{"compound": "8-formula-unit SrZrO3 perovskite supercell with 1 Na substituted for Sr and 1 F for O", "system": "lowest in energy of the configurations tested, no applied stress, space group Pm, referred to pseudocubic axes a ≤ b ≤ c", "method": "PBEsol on r2SCAN+rVV10 geometries", "remark": "not checked against measurements", "average BEC of F along a [e]": -1.08, "⟨Z*_bb⟩ of F [e]": -1.08, "average Born effective charge of F along the c axis [e]": -2.59}